formula & system & functional & clamped-ion piezoelectric constant e33 [C/m²] & internal-strain part of the piezoelectric constant e33 [C/m²] & clamped-ion elastic constant C33 [GPa] \\
\hline
wurtzite AlN containing 33.3 at.% lanthanum relative to total cations & single-domain (0001) epitaxial film, +1% biaxial strain, alloy modeled by one Al32La16N48 SQS & r²SCAN+rVV10 & -0.71 & 1.96 & 331 \\